{"compound": "AlTaO₄", "space_group": "I4₁md, No. 109", "method": "DFT (r2SCAN)", "theoretical density [g/cm^3]": 7.30, "cohesive energy [eV atom⁻¹]": 6.99, "experimental value": "AlTaO4 (alumotantite, Pbcn): density 7.47 g/cm³"}
{"compound": "W10Ge10Si9", "space_group": "C2/m", "system": "no spin", "method": "DFT (r2SCAN)", "heat of formation [eV atom⁻¹]": -0.08}
{"compound": "AlF3", "space_group": "R-3", "method": "hybrid DFT (HSE06)", "computed smallest direct band-gap energy E_g,dir [eV]": 9.87, "experimental value": "AlF3 (R-3c): band gap 11.0 eV (approximate value)"}
{"compound": "Sm₄RhSn₄(1 2 0) surface", "space_group": "Pnma, No. 62", "method": "DFT (r2SCAN)", "E_surf [J/m2]": 1.03}